We ran r²SCAN+rVV10 on an O atom (in C8H10O2Ru; bonded to C) of the adsorbed product of the step Ru(dmbd)(CO)3 → Ru(dmbd)(CO)2* + CO (dmbd = 2,3-dimethylbutadiene) on monoclinic HfO2(-111) hydroxylated to 2.3 bridged and 2.3 terminal OH groups/nm² (coverage 0.76 per nm²) (remark: the product may have lower forms) and found that its oxygen–carbon bond length is 1.15 Å and its height z (z = 0 at the top heavy atom of the adsorbate-free surface) is 3.2 Å. When an O atom (in C4H10AlO4; bonded to C and Al; accepting an H bond from O) of the adsorbed product of the step O-AlMe(OiPr)* + O3 → O-Al(OiPr)(OOOMe)* (earlier: AlMe2(OiPr) monomer binds at O-H and loses Me as CH4) on hydroxylated α-Al2O3(0001), with 15.3 bridging OH per nm² (coverage 0.73 per nm²) is calculated with r²SCAN+rVV10 (remark: the product may have lower forms), the oxygen–carbon bond length is 1.41 Å, the oxygen–aluminum bond length is 1.78 Å, the H···A distance as acceptor A in O–H···A is 1.84 Å and the height z (z = 0 at the top heavy atom of the adsorbate-free surface) is 2.2 Å. We ran r²SCAN+rVV10 on an O atom (bonded to C and Ti; one of 4 alike) of intact adsorbed Ti(OMe)4 on Si(100)-(2×1), with one OH and one H on each dimer, and every OH on the same side of the row (coverage 0.85 per nm²) (remark: the surface is metastable, as it has a lower form; at best metastable, as a reacted form is lower) and found that its oxygen–carbon bond length is 1.41 Å, its oxygen–titanium bond length is 1.83 Å and its height z (z = 0 at the top heavy atom of the adsorbate-free surface) is 1.2 Å. When an O atom (bonded to C, and to Ge of the surface) of intact adsorbed EtCOOH on adsorbate-free Ge(100) with buckled Ge-Ge dimers in a p(2×2) arrangement (coverage 0.78 per nm²) is calculated with r²SCAN+rVV10, the oxygen–carbon bond length is 1.24 Å, the adsorbate–surface O–Ge bond length is 2.04 Å and the height z (z = 0 at the top heavy atom of the adsorbate-free surface) is 1.1 Å. We ran r²SCAN+rVV10 on an O atom (in CHO2; bonded to C, and to Ti of the surface; one of 2 alike) of reacted HCOOH (split into CHO2 (on Ti) and H (on O)) on bare r-TiO2(110) (rutile phase) (coverage 0.87 per nm²) (remark: other products may be lower) and found that its oxygen–carbon bond length is 1.26 Å, its adsorbate–surface O–Ti bond length is 2.04 Å and its height z (z = 0 at the top heavy atom of the adsorbate-free surface) is 0.7 Å. We ran r²SCAN+rVV10 on an O atom (in a molecule with no bond to the surface; bonded to C and P; one of 3 alike) of intact adsorbed PO(OMe)3 on α-cristobalite SiO2(101) slab with single (Q3) silanols at a coverage of 4.9 nm⁻² (coverage 0.61 per nm²) and found that its oxygen–carbon bond length is 1.45 Å, its oxygen–phosphorus bond length is 1.56 Å and its height z (z = 0 at the top heavy atom of the adsorbate-free surface) is 2.5 Å. When an O atom (in C5H7O2; bonded to C, and to 3 W of the surface) of the adsorbed product of the step Cu(acac)2 → Cu(acac)* + acac* on bare W(110) (coverage 0.88 per nm²) is calculated with r²SCAN+rVV10 (remark: the product may have lower forms), the oxygen–carbon bond length is 1.45 Å, the shortest O(adsorbate)–W(surface) bond length is 2.14 Å, the longest adsorbate–surface O–W bond is 2.35 Å and the height z (z = 0 at the top heavy atom of the adsorbate-free surface) is 1.5 Å.